Computed values

We ran r²SCAN on La2EuRhPt2Pb3 (Amm2) and found that its occupation n_6s per Pb atom is 1.5, its occupied Pb 6s band centre relative to EF is -8.88 eV, its occupation n_6p per Pb atom is 2.6 and its occupied Pb 6p band centre relative to EF is -2.51 eV.
We ran r²SCAN on monoclinic ZrCu3Ga (P21/m, #11) and found that its occupation n_4p per Ga atom is 2.7 and its occupied Ga 4p band centre relative to EF is -3.60 eV.
When orthorhombic Zn2InGa4 (Immm, #71) is calculated with r²SCAN, the occupation n_4s per Ga atom is 1.2, the occupied Ga 4s band centre relative to EF is -5.98 eV, the occupation n_4p per Ga atom is 2.3 and the occupied Ga 4p band centre relative to EF is -3.92 eV.
When monoclinic Cr2Rh6Ir (C2/m, #12) is calculated with r²SCAN, the occupation n_3d per Cr atom is 4.9, the occupied Cr 3d band centre relative to EF is -2.32 eV, the occupation n_4d per Rh atom is 8.2, the occupied Rh 4d band centre relative to EF is -3.05 eV, the occupation n_5d per Ir atom is 7.8 and the occupied Ir 5d band centre relative to EF is -3.64 eV.
We ran r²SCAN on tetragonal Pd12Au3Sb (P4/mmm, #123) and found that its occupation n_4d per Pd atom is 9.3, its occupied Pd 4d band centre relative to EF is -2.39 eV, its occupation n_5d per Au atom is 9.7, its occupied Au 5d band centre relative to EF is -3.97 eV, its occupation n_5s per Sb atom is 1.6 and its occupied Sb 5s band centre relative to EF is -10.15 eV.
When Fe2Pt8Ga (C2/m) is calculated with r²SCAN, the occupation n_4p per Ga atom is 2.3 and the occupied Ga 4p band centre relative to EF is -4.75 eV.
We ran r2SCAN+rVV10 on monoclinic PbIn2Br2Cl2 (C2/m, #12) and found that its occupation n_4p per Br atom is 5.4, its mean energy of the filled bromine 4p states measured from the valence band edge is -2.54 eV, its occupation n_3p per Cl atom is 5.4 and its mean energy of the filled chlorine 3p states measured from the valence band edge is -3.00 eV.
When tetragonal Cu2ZnIn (P4/mmm, #123) is calculated with r²SCAN, the occupation n_5p per In atom is 2.7 and the occupied In 5p band centre relative to EF is -4.19 eV.
When orthorhombic Tb2Ir3Ge5 (Ibam, #72) is calculated with r²SCAN, the occupation n_4p per Ge atom is 2.8 and the occupied Ge 4p band centre relative to EF is -4.05 eV.
We ran r²SCAN on Ba4GaBi (C2/c) and found that its occupation n_6s per Bi atom is 1.9, its occupied Bi 6s band centre relative to EF is -10.41 eV, its occupation n_6p per Bi atom is 4.9 and its occupied Bi 6p band centre relative to EF is -1.99 eV.
We ran r²SCAN on tetragonal NbV5Ru4 (P4/mmm, #123) and found that its occupation n_4d per Nb atom is 4.4, its occupied Nb 4d band centre relative to EF is -2.24 eV, its occupation n_3d per V atom is 3.8, its occupied V 3d band centre relative to EF is -2.43 eV, its occupation n_4d per Ru atom is 7.3 and its occupied Ru 4d band centre relative to EF is -3.48 eV.
When triclinic C18H20N8O2Pd (P-1, #2) is calculated with r2SCAN+rVV10, the occupation n_2p per N atom is 3.6, the mean energy of the filled nitrogen 2p states measured from the valence band edge is -3.84 eV, the occupation n_1s per H atom is 0.6 and the mean energy of the filled hydrogen 1s states measured from the valence band edge is -5.88 eV.
We ran r²SCAN on Ruddlesden-Popper Sr2TiO4 and found that its occupation n_3d per Ti atom is 2.0, its mean energy of the filled titanium 3d states measured from the valence band edge is -3.02 eV, its occupation n_2p per O atom is 5.1 and its mean energy of the filled oxygen 2p states measured from the valence band edge is -1.77 eV.
We ran r2SCAN+rVV10 on orthorhombic La3NSe3 (Pnma, #62) and found that its occupation n_4p per Se atom is 4.6 and its mean energy of the filled selenium 4p states measured from the valence band edge is -1.84 eV.
We ran r²SCAN on MgO and found that its occupation n_2p per O atom is 5.5 and its mean energy of the filled oxygen 2p states measured from the valence band edge is -1.83 eV.
When monoclinic RbNaWSe4 (P21/m, #11) is calculated with r2SCAN+rVV10, the occupation n_4p per Rb atom is 6.0, the mean energy of the filled rubidium 4p states measured from the valence band edge is -10.42 eV, the occupation n_5d per W atom is 4.7, the occupation n_4p per Se atom is 4.6 and the mean energy of the filled selenium 4p states measured from the valence band edge is -1.91 eV.
When orthorhombic EuSbO2I (Cmcm, #63) is calculated with r²SCAN, the occupation n_5d per Eu atom is 0.9, the mean energy of the filled europium 5d states measured from the valence band edge is -5.40 eV, the occupation n_4f per Eu atom is 7.0, the mean energy of the filled europium 4f states measured from the valence band edge is -0.10 eV, the occupation n_5s per Sb atom is 1.5 and the mean energy of the filled antimony 5s states measured from the valence band edge is -9.08 eV.
We ran r²SCAN on tetragonal TiTaRhAu (P4mm, #99) and found that its occupation n_5d per Au atom is 9.5 and its occupied Au 5d band centre relative to EF is -5.21 eV.
We ran r²SCAN on tetragonal ScGa2Sn (P4/mmm, #123) and found that its occupation n_5s per Sn atom is 1.3, its occupied Sn 5s band centre relative to EF is -7.62 eV, its occupation n_5p per Sn atom is 2.6 and its occupied Sn 5p band centre relative to EF is -3.83 eV.
When rhombohedral BaPuCl6 (R-3, #148) is calculated with r2SCAN+U, the occupation n_5p per Ba atom is 6.0, the mean energy of the filled barium 5p states measured from the valence band edge is -10.86 eV, the occupation n_6d per Pu atom is 2.2, the occupation n_5f per Pu atom is 4.8, the mean energy of the filled plutonium 5f states measured from the valence band edge is -1.48 eV and the occupation n_3p per Cl atom is 5.4.
When tetragonal MgIr4B4 (P42/nmc, #137) is calculated with r²SCAN, the occupation n_5d per Ir atom is 7.9, the occupied Ir 5d band centre relative to EF is -4.22 eV, the occupation n_2p per B atom is 2.6 and the occupied B 2p band centre relative to EF is -5.79 eV.
We ran r2SCAN+rVV10 on orthorhombic Ca4InSnP2 (Amm2, #38) and found that its occupation n_5s per In atom is 1.6, its occupied In 5s band centre relative to EF is -4.94 eV, its occupation n_5p per In atom is 2.3, its occupation n_5s per Sn atom is 1.7, its occupied Sn 5s band centre relative to EF is -6.82 eV and its occupation n_5p per Sn atom is 3.1.
We ran r2SCAN+U on monoclinic Mn7V5O16 (P21/c, #14) and found that its occupation n_3d per Mn atom is 5.1, its mean energy of the filled manganese 3d states measured from the valence band edge is -3.62 eV, its occupation n_3d per V atom is 3.1, its mean energy of the filled vanadium 3d states measured from the valence band edge is -2.40 eV, its occupation n_2p per O atom is 5.1 and its mean energy of the filled oxygen 2p states measured from the valence band edge is -4.55 eV.
When hexagonal BaCuZn (P63/mmc, #194) is calculated with r²SCAN, the occupation n_5p per Ba atom is 6.0, the occupied Ba 5p band centre relative to EF is -13.94 eV, the occupation n_3d per Cu atom is 9.9, the occupied Cu 3d band centre relative to EF is -2.92 eV, the occupation n_3d per Zn atom is 10 and the occupied Zn 3d band centre relative to EF is -7.48 eV.